First-principles data

LiRhS2 (#164) | rSCAN | calculated band gap 1.0 eV
Sc3RuAg2 (#123) | PET-OMat-S (machine-learned potential) | average volume per atom 19 Å³/atom
Mg2ZnS3 (#193) | SCAN | average volume per atom 19 Å³/atom
LiCa2AgF6 (R3) | r2SCAN+D4 | conduction-band effective mass 0.66 m₀